Relaxed structures from a DFT study of N on O's site near the interface of SiO2 on the polar faces of Al0.25Ga0.75N

They can include metastable forms and reference structures, such as a clean host or a free molecule. Learned potentials proposed many of the starting structures, and made any amorphous part.

A periodic cell (Al40Ga118H12N151O145Si66, charge -1), relaxed in HSE06:
532
Lattice="11.0371 11.4701 0 -11.9201 11.4701 0 0.8757 -0.6175 24.9292" pbc="T T T"
N 2.321 8.844 0.418
N -2.978 7.183 0.486
N -9.178 8.848 0.461
N -3.424 18.665 0.514
N -6.848 11.07 0.61
N 4.636 11.076 0.604
N -2.067 4.165 0.695
N 3.303 5.724 0.736
N 0.171 6.457 0.712
N -6.054 7.938 0.697
N 5.43 7.936 0.708
N -2.517 15.636 0.692
N 5.797 16.364 0.729
N 2.85 17.193 0.727
N -0.283 17.923 0.722
N -0.702 9.575 0.829
N -3.681 10.318 0.846
N 1.466 11.888 0.817
N 0.596 14.867 0.842
N -5.677 16.371 0.756
N 1.044 3.408 0.873
N 7.795 10.338 0.871
N -10.03 11.898 0.9
N -1.543 12.603 0.925
N -4.694 13.383 0.879
N 6.793 13.385 0.871
N 3.698 14.16 0.921
N -1.157 21.047 0.869
N -1.096 1.143 0.951
N -7.779 14.179 0.973
Ga -3.45 5.411 1.244
Ga -1.172 7.724 1.236
Ga -7.38 9.307 1.228
Ga 4.097 9.306 1.218
Ga 1.933 7.053 1.268
Ga -4.251 8.512 1.31
Ga 7.22 8.527 1.329
Al -10.418 10.079 1.304
Al 1.081 10.066 1.256
Ga -8.163 12.333 1.337
Ga 3.312 12.32 1.321
Ga -0.763 16.173 1.342
Ga -3.89 16.888 1.264
Ga 1.48 18.511 1.274
Ga -1.622 19.196 1.252
Ga -2.457 2.407 1.42
Ga -0.315 4.715 1.354
Al 5.024 6.181 1.397
Al -1.977 10.855 1.436
Ga -5.113 11.559 1.356
Ga 6.36 11.569 1.369
Al 0.167 13.119 1.431
Ga -2.901 13.868 1.405
Ga 2.354 15.442 1.415
Al 4.582 17.644 1.371
Al 0.601 1.673 1.483
Ga 2.795 3.989 1.454
Al 9.496 10.869 1.463
Ga 5.468 14.649 1.487
Ga -6.005 14.654 1.521
N -3.433 5.468 3.237
N -1.19 7.739 3.215
N -7.364 9.245 3.227
N 4.118 9.245 3.224
N -10.366 10.005 3.217
N 1.118 9.998 3.184
N -1.64 19.209 3.227
N 0.639 1.674 3.344
N -0.294 4.717 3.297
N 5.012 6.238 3.295
N 1.985 7.037 3.26
N -4.31 8.498 3.256
N 7.165 8.505 3.275
N -2.021 10.803 3.308
N 9.455 10.816 3.331
N -5.136 11.575 3.305
N 6.343 11.578 3.312
N 3.293 12.339 3.285
N -8.182 12.351 3.306
N 0.2 13.121 3.299
N -2.94 13.891 3.347
N 2.375 15.481 3.348
N -0.746 16.175 3.284
N -3.883 16.938 3.251
N 4.573 17.704 3.271
N 1.537 18.503 3.256
N -2.492 2.43 3.361
N 2.818 4.026 3.385
N -6.005 14.698 3.43
N 5.474 14.692 3.399
Ga -1.142 1.149 3.942
Ga -2.069 4.239 3.935
Al -5.148 4.994 3.911
Al 3.268 5.779 3.939
Ga 0.185 6.507 3.894
Ga -2.95 7.24 3.895
Al -6.046 8.004 3.863
Al 5.427 8.007 3.887
Al -9.085 8.777 3.889
Al 2.397 8.78 3.892
Ga -0.675 9.516 3.869
Ga -3.809 10.288 3.913
Ga 7.668 10.294 3.931
Ga -6.896 11.041 3.927
Ga 4.584 11.033 3.925
Ga -9.958 11.824 3.891
Ga 1.517 11.805 3.877
Ga -1.585 12.609 3.913
Ga 3.689 14.141 3.94
Ga 0.595 14.917 3.929
Ga -2.525 15.697 3.925
Al -5.599 16.47 3.943
Al 2.828 17.236 3.898
Ga -0.269 17.966 3.874
Ga -3.403 18.71 3.905
Ga -1.127 20.99 3.875
Ga 1.042 3.47 3.976
Ga -4.704 13.362 3.973
Ga 6.778 13.366 3.967
Ga -7.793 14.155 3.976
N -5.138 4.999 5.804
N 3.239 5.798 5.841
N -2.936 7.272 5.847
N 5.421 8.05 5.798
N -6.054 8.051 5.772
N 2.421 8.772 5.818
N -0.681 9.532 5.822
N -9.969 11.842 5.833
N 1.507 11.824 5.822
N -1.596 12.606 5.846
N -5.599 16.476 5.837
N 2.799 17.252 5.798
N -0.245 17.942 5.843
N 1.973 20.234 5.812
N -1.13 21.006 5.819
N 1.011 3.487 5.905
N -2.008 4.253 5.881
N 0.215 6.486 5.866
N -3.851 10.331 5.865
N 7.636 10.333 5.884
N -6.877 11.036 5.89
N 4.613 11.028 5.885
N 9.896 12.615 5.873
N -4.729 13.336 5.906
N 6.765 13.337 5.897
N 3.683 14.142 5.875
N -7.807 14.16 5.915
N 0.557 14.935 5.857
N -2.478 15.709 5.868
N -3.39 18.739 5.854
Ga -2.039 10.803 6.428
Ga 9.446 10.811 6.445
Ga 0.182 13.112 6.449
Ga -2.934 13.889 6.447
Ga 8.555 13.907 6.45
Ga 2.343 15.453 6.431
Al -0.733 16.188 6.441
Al 1.495 18.477 6.417
Ga 0.637 1.664 6.482
Ga 2.789 4.015 6.513
Al -0.269 4.747 6.499
Ga -3.384 5.49 6.514
Ga -6.457 6.27 6.487
Al 1.949 7.033 6.477
Ga -1.151 7.756 6.479
Ga -4.291 8.527 6.491
Ga 7.179 8.528 6.509
Al -7.325 9.279 6.45
Al 4.152 9.279 6.483
Ga 1.083 10.045 6.49
Al -5.149 11.582 6.482
Al 6.334 11.586 6.486
Ga -8.212 12.348 6.497
Ga 3.273 12.328 6.471
Ga -6.02 14.69 6.508
Ga 5.469 14.684 6.473
Ga -3.842 16.957 6.525
Ga -1.606 19.232 6.452
Ga 0.632 21.533 6.457
Ga 5.007 6.28 6.557
N -0.738 16.165 8.322
N 1.497 18.464 8.321
N 0.674 1.628 8.42
N -0.257 4.741 8.389
N 1.963 7.051 8.375
N -1.178 7.776 8.421
N -7.292 9.26 8.362
N 4.205 9.265 8.392
N -10.391 10.132 8.423
N -2.046 10.796 8.357
N 9.463 10.805 8.38
N -5.161 11.606 8.373
N 6.333 11.616 8.377
N -8.241 12.402 8.449
N 3.252 12.38 8.414
N 0.21 13.078 8.386
N -2.944 13.879 8.363
N 8.553 13.906 8.361
N 5.44 14.729 8.419
N 2.369 15.421 8.358
N -1.627 19.258 8.393
N 2.819 3.997 8.45
N -3.43 5.468 8.46
N -6.411 6.272 8.476
N 5.053 6.287 8.549
N -4.334 8.5 8.452
N 7.151 8.506 8.47
N 1.092 10.117 8.47
N -6.051 14.735 8.46
N -3.889 16.938 8.474
Ga -1.608 12.597 8.946
Ga 9.889 12.631 8.937
Al 3.685 14.177 8.893
Ga -0.312 17.952 8.936
Ga 1.954 20.26 8.92
Ga -2.031 4.211 9.028
Ga -0.719 9.555 9.033
Ga -3.823 10.305 8.983
Ga 7.669 10.314 8.973
Ga -6.917 11.075 9.027
Al 1.533 11.894 9.016
Ga -4.714 13.408 9.019
Ga 6.789 13.418 9.011
Al -7.804 14.204 8.97
Ga 0.593 14.888 9.006
Ga -2.507 15.658 9.008
Ga 2.844 17.179 9.012
Ga -1.121 21.021 9.037
Ga 1.049 3.437 9.087
Ga 0.201 6.54 9.068
Ga -2.947 7.255 9.103
Al -6.048 8.03 9.141
Ga 2.449 8.803 9.079
Ga 4.579 11.062 9.062
Al -9.955 11.885 9.059
Al 5.891 16.451 9.115
Ga -3.39 18.728 9.1
Ga 3.248 5.783 9.177
Al 5.437 8.047 9.209
Al -5.611 16.463 9.169
N 3.643 14.241 10.711
N -1.626 12.61 10.842
N 9.872 12.648 10.831
N -7.835 14.245 10.806
N -2.01 4.142 10.933
N -3.801 10.306 10.896
N 7.731 10.325 10.887
N 0.546 14.81 10.942
N -2.491 15.589 10.914
N -0.269 17.971 10.862
N 1.921 20.191 10.864
N 0.998 3.336 11.038
N 0.253 6.595 10.984
N -2.942 7.244 11.038
N 2.482 8.88 11.044
N -0.698 9.603 11.012
N -6.957 11.051 11.006
N 4.584 11.079 11.027
N -9.928 11.897 11.019
N 1.554 11.94 10.962
N -4.674 13.402 10.968
N 6.839 13.439 10.961
N 2.768 17.22 10.991
N -3.342 18.712 11.032
N -1.075 21.053 11.035
N 3.179 5.838 11.142
N -6.139 8.094 11.127
N -5.614 16.435 11.138
N 5.878 16.428 11.068
N 5.404 8.116 11.184
Al 1.447 18.449 11.17
Ga 1.099 10.127 11.324
Ga 9.482 10.872 11.364
Ga -0.245 4.754 11.541
Ga -10.309 10.086 11.536
Ga -2.067 10.855 11.504
Ga -5.136 11.599 11.507
Ga 6.399 11.632 11.498
Ga -8.11 12.512 11.515
Ga 3.393 12.515 11.481
Al 0.098 13.05 11.523
Al -2.904 13.852 11.528
Ga 5.371 14.584 11.512
Ga -0.726 16.157 11.498
Al 0.529 1.55 11.603
Al 8.603 13.878 11.569
Ga -6.099 14.58 11.587
Ga 2.31 15.38 11.597
Ga 2.753 3.974 11.698
Ga -3.312 5.414 11.657
Ga -4.26 8.543 11.651
Ga 7.268 8.553 11.652
Al -7.525 9.361 11.671
Ga -3.76 16.891 11.664
Ga -1.573 19.221 11.742
Al 1.922 7.162 11.759
Ga -1.142 7.768 11.764
Ga 4.536 17.698 11.779
Ga 4.968 6.278 11.892
Al 4.143 9.446 11.986
O 4.535 13.44 12.911
O -6.844 13.433 13.037
O 0.097 0.721 13.117
O -8.692 9.731 13.147
O -0.223 12.416 13.12
H 2.354 15.243 13.116
H 2.811 3.759 13.212
O 6.515 11.356 13.247
O 8.866 13.509 13.242
O -2.636 13.56 13.213
O -0.161 5.113 13.306
H -1.125 7.945 13.285
O -5.011 11.364 13.273
O -0.584 16.527 13.255
H -1.318 19.318 13.256
O -2.854 5.101 13.377
O 1.984 7.798 13.388
O -3.988 8.884 13.425
O 7.647 8.88 13.387
O -3.272 16.664 13.384
O -2.409 10.999 13.631
O 4.533 17.462 13.602
O 4.942 6.17 13.734
Si -1.641 12.501 13.893
N 3.875 9.746 13.963
Si -3.988 10.377 13.993
Si 9.777 12.428 14.015
Si 7.415 10.314 14.068
O 8.943 11.003 14.119
Si -1.475 5.163 14.21
Si -1.883 16.583 14.187
Si 4.61 13.574 14.54
Si 2.694 8.609 14.6
O 2.775 19.067 14.587
Si -8.429 9.188 14.701
Si -6.774 13.619 14.667
O 5.829 14.648 14.765
O -5.632 14.763 14.939
Si 3.648 17.736 14.92
O -6.998 9.824 15.03
O -8.288 13.97 15.126
O 3.192 14.103 15.088
O 2.491 16.613 15.125
Si 4.26 6.2 15.197
O -1.566 6.492 15.163
O 4.8 12.148 15.212
O -1.825 15.32 15.193
O -1.838 17.851 15.216
O -1.336 3.966 15.284
O 3.107 5.044 15.291
Si 4.846 10.522 15.279
O 6.436 10.096 15.357
O -1.323 12.794 15.443
O -0.783 1.429 15.48
O 3.504 7.575 15.526
O -4.5 10.452 15.534
O -6.373 12.335 15.537
O 1.587 9.236 15.646
O 0.646 14.605 15.554
Si 2.156 15.151 15.723
O 1.135 3.222 15.828
O -3.895 5.444 15.846
O -9.543 9.466 15.845
Si 2.709 3.6 15.872
Si -6.054 10.804 15.891
Si -0.885 14.285 15.958
Si 6.546 15.389 16.02
O -4.118 16.769 16.018
Si -0.437 2.903 16.062
Si -4.78 15.28 16.226
O -6.529 6.442 16.324
Si -2.711 6.516 16.281
Si -2.98 17.917 16.338
O 5.275 6.122 16.481
O 8.576 8.036 16.486
O -0.993 20.852 16.512
O -3.077 8.085 16.58
O -0.791 9.476 16.634
O 7.617 14.375 16.654
O 4.305 10.258 16.833
O -3.721 14.183 16.774
Si 0.768 9.175 17.038
O 5.361 15.579 17.111
Si 0.508 20.72 17.132
Si 9.462 9.197 17.196
O 8.613 10.573 17.327
O 2.361 15.248 17.294
O 3.125 3.573 17.415
Si -2.211 9.21 17.376
O -6.471 10.519 17.417
O -1.242 14.346 17.546
O -5.831 15.386 17.46
O -0.974 2.901 17.609
Si 5.047 17.076 17.644
O -2.156 5.967 17.703
O -3.071 10.547 17.721
O -2.423 17.509 17.804
Si 5.676 5.422 17.884
O 0.875 7.752 17.857
O 0.683 19.293 17.928
Si -2.552 2.787 18.019
O 1.292 10.341 18.071
Si -2.772 14.206 18.102
O -10.219 10.439 18.211
Si 4.654 10.73 18.362
O -4.663 6.087 18.497
O 6.244 10.983 18.466
Si 7.809 11.256 18.583
O 8.154 12.826 18.669
Si 2.582 15.942 18.706
O 3.848 16.954 18.707
O -4.946 17.489 18.688
O -2.074 20.275 18.725
Si 3.09 4.43 18.763
O 1.779 5.374 18.792
O 3.947 12.162 18.753
O 4.412 5.367 18.884
Si -3.152 5.576 18.916
O -1.768 8.706 18.853
O -2.927 12.853 18.948
Si -6.587 11.006 18.951
Si -3.405 17.03 18.997
O -3.031 3.957 19.055
Si -3.52 11.365 19.064
O -7.532 12.321 19.08
O -3.221 15.422 19.084
O 1.304 16.878 19.058
Si 1.282 6.867 19.166
O -5.092 11.441 19.333
Si 0.963 18.441 19.306
O 4.245 9.57 19.461
Si 1.139 10.893 19.596
O 2.876 14.671 19.64
O -7.15 9.753 19.83
Si -10.42 10.931 19.756
O 1.644 12.411 19.823
Si 3.132 13.086 19.83
O 3.128 3.279 19.878
O 2.532 7.581 19.892
Si 9.752 9.751 20.038
O 8.373 10.574 19.954
O -0.403 10.732 20.029
O 2.261 19.111 20.003
O 2.025 0.958 20.056
O 10.971 10.812 20.127
Si -8.455 13.193 20.105
O 0.04 6.638 20.212
Si -1.598 9.664 20.155
O -2.627 6.297 20.266
O -2.911 10.573 20.343
O -0.304 18.417 20.34
O -2.907 17.73 20.354
Si 3.175 8.925 20.515
O 1.988 10.009 20.644
Si -8.292 9.009 20.709
O -9.59 9.974 20.757
Si -1.332 6.947 21.004
Si -1.732 18.563 21.076
O 3.984 13.138 21.204
O -2.092 20.137 21.22
O -1.395 8.545 21.278
O -7.62 13.28 21.485
O 3.612 8.541 22.05
O 5.354 11.122 22.088
O -6.139 11.201 22.128
O -7.877 8.646 22.243
O -1.425 6.374 22.548
Si 4.82 12.58 22.451
Si -6.682 12.622 22.6
O -1.782 17.99 22.625
O 5.362 4.211 23.239
O 1.567 7.321 23.245
O -5.331 8.638 23.181
O 6.11 8.643 23.206
O 6.004 13.407 23.199
O 4.888 15.644 23.248
O 0.01 4.283 23.305
O -0.444 15.764 23.294
O 1.091 18.809 23.291
O -1.251 1.916 23.398
O -2.702 4.069 23.397
O 2.767 4.708 23.365
O -4.081 6.257 23.41
O 7.413 6.272 23.416
Si 2.756 8.364 23.446
O -5.49 13.425 23.351
O -1.706 13.396 23.395
O -3.138 15.573 23.391
O 2.307 16.203 23.353
O 1.565 0.892 23.538
O 1.104 12.324 23.49
O 4.682 6.62 23.56
O -2.723 8.327 23.553
O 8.709 8.352 23.603
O 2.158 9.883 23.577
O -1.137 10.344 23.607
O 10.355 10.345 23.644
Ga -5.452 10.374 23.555
Ga 6.042 10.385 23.556
O -3.709 10.905 23.599
O 7.784 10.924 23.596
O 3.676 12.225 23.623
O 4.247 18.08 23.552
Si 2.246 19.865 23.574
Ga 1.205 5.58 23.688
Si -2.524 6.74 23.675
O -9.452 9.889 23.699
Ga -4.899 15.192 23.731
Ga 6.567 15.15 23.684
Ga 0.741 17.061 23.694
Si -2.958 18.244 23.71
Si -1.26 3.461 23.808
O -7.781 12.145 23.77
Si -1.709 14.94 23.805
Ga -0.179 0.591 23.899
Si 4.215 5.084 23.867
Si -5.324 7.237 23.853
Si 6.157 7.239 23.864
Ga -0.636 12.056 23.872
Si 3.761 16.554 23.858
Si -2.602 9.849 24.005
Si 8.88 9.872 24.032
Si 2.323 11.434 23.981
Si -9.187 11.434 24.075
H 0.111 9.045 24.738
H 1.498 14.242 24.747
H 1.951 2.771 24.779
H -3.859 12.737 24.785
H 7.655 12.722 24.777
H 4.63 13.557 24.833
H -0.338 20.53 24.779
H -6.819 13.597 24.889
